{"compound": "CHOH adsorbed on Mo(110) with an F precoverage of 7.1 nm⁻²", "system": "supercell area of 1.12 nm²", "method": "rev-vdW-DF2", "remark": "this method missed its lab check on clean surfaces; the layer rearranges into a higher form than its reference, and a lower one may exist; an adsorbed state may be short-lived", "change in adsorption energy relative to the clean surface (positive = weaker binding) [eV]": 0.39}
{"compound": "atomic O adsorbed on Ru(0001) precovered with 7.5 O per nm²", "system": "1.59 nm² cell", "method": "r²SCAN+rVV10//rev-vdW-DF2", "remark": "the same calculation in rev-vdW-DF2 missed its lab check on clean surfaces; the clean surface's cell may differ in width", "change in adsorption energy relative to the clean surface (positive = weaker binding) [eV]": 0.85}